Formula; Space group; Functional; Result
orthorhombic In3Se; Imm2, No. 44; hybrid DFT (HSE06); V/N 27.4 Å³ per atom
monoclinic Mg2CdGeO4; Cm, No. 8; DFT (LDA); calculated minimum vertical band gap 1.086 eV